Calculated properties

Zn(NO3)2 (space group Pa-3) by r²SCAN -> electronic permittivity by r2SCAN 2.70
AgBrF₄ (space group I4/mcm, no. 140) by r²SCAN -> electronic permittivity by r2SCAN 3.41
2H-LiNbSe2 (space group P63/mmc) by r²SCAN -> electronic permittivity by r2SCAN 12.73
AcLaO₂Te (space group Cmcm, no. 63) by r²SCAN -> electronic permittivity by r2SCAN 5.85
SnMgSb₂Br₄ (space group P3m1, no. 156) by r²SCAN -> electronic permittivity by r2SCAN 6.49
K2BeGeSe4 (space group I-42m) by r²SCAN -> electronic permittivity by r2SCAN 5.09
CsAl3O5 (space group C2/c) by r²SCAN -> electronic permittivity by r2SCAN 2.50
Ba₂PI (space group P-3m1, no. 164) by r²SCAN -> electronic permittivity by r2SCAN 5.37
ZnBa₂O₂Br₂ (space group C2/m, no. 12) by r²SCAN -> electronic permittivity by r2SCAN 3.58
LiTlS (space group P4/nmm) by r²SCAN -> electronic permittivity by r2SCAN 7.27
monoclinic NaSbS₂ by r²SCAN -> electronic permittivity by r2SCAN 6.87
BaHPO₃ (space group R3m, no. 160) by r²SCAN -> electronic permittivity by r2SCAN 2.87